{"compound": "PdRh₄Sc₅", "space_group": "No. 123", "method": "r²SCAN", "Vzz at the Pd nucleus [×10²¹ V/m²]": -0.42, "EFG asymmetry (Pd)": 0.00, "unsigned quadrupole coupling constant (QCC) of Pd [MHz]": 6.65, "max. NQR freq. (Pd) [MHz]": 1.99}